DFT results

At the DFT (r2SCAN) level, an O atom (bonded to 2 In and 1 Zn; 3.16 Å from the defect) at interstitial H (charge +1; as a hydroxyl; nearest metals Ga at 2.5 Å, Ga at 2.6 Å, In at 2.6 Å, In at 2.7 Å and In at 2.7 Å) in InGaZnO4 quenched into the amorphous state at 3 K ps⁻¹ (remark: not checked against measurements; a learned potential made the glass; without the cell's charged background, about 0.2 eV higher per unit of positive charge; with the core hole its sign may differ) shows an initial-state contribution to the O 1s binding energy shift from the average over O atoms in the defect-free film of -0.49 eV and an initial-state O 1s core-level binding energy shift relative to the same atom in the defect-free structure of -0.03 eV.